DFT results

r2SCAN+rVV10 run on Y7CaSi8Te24 (P312) finished: mean atomic volume = 32.9 Å^3/atom
r2SCAN+rVV10 run on InSmSrSeS3 (Pnma) finished: K_0 = 67 GPa
r2SCAN+rVV10 run on Zn2PI (Pna21) finished: D_calc = 4.73 g/cm³, formation energy ΔE_cp relative to the most competing phases = -6 meV atom⁻¹, cohesive energy per atom = 2.52 eV atom⁻¹
r²SCAN run on lithium calcium arsenide (Li4CaAs2) (R-3m), (0001) surface (remark: on (0001), N next to Li, H to As and Li) finished: activation barrier E_a for dissociative adsorption of NH3(g) calculated with the r2SCAN functional = 0.63 eV, activation barrier E_a for NH3(ads) dissociation calculated with the r2SCAN functional = 1.22 eV, transition-state energy E_TS for dissociative adsorption of NH3 (r²SCAN) = 0.63 eV